Calculated properties

crystal, space group, case, method, remark, specific surface energy [J m-2], measured
pyrite-type NiS2(110) slab, -, film thickness 7.8 Å, PBEsol, -, 0.7, -
wurtzite InP(10-10) slab, P63mc, film thickness 14.3 Å, r2SCAN, doubtful: it includes the strain energy of another functional's geometry, 0.6, "InP (F-43m): surface energy = 0.86 J/m² (single crystal, (110) face, indentation bend fracture)"
Ti2SiGe(11-20) slab, P-6m2, film thickness 5.2 Å, PBEsol, -, 1.8, -
Cu(111) slab, -, film thickness 8.4 Å, MEAM (force field), -, 1.2, Cu (Fm-3m): mean surface energy = 1.78 J/m²
L21 Co2ZnGe(110) slab, -, film thickness 4.0 Å, PBEsol, -, 1.7, -
TiWGe(10-10) slab, P-62m, film thickness 12.1 Å, PET-OMat-S (machine-learned potential), -, 2.1, -
SbPO4(010) slab, P21/m, film thickness 7.3 Å, PBE+D3, doubtful: it includes the strain energy of another functional's geometry, 0.4, -
RuIr2(0001) slab, P-3m1, film thickness 6.7 Å, PBE, -, 2.0, -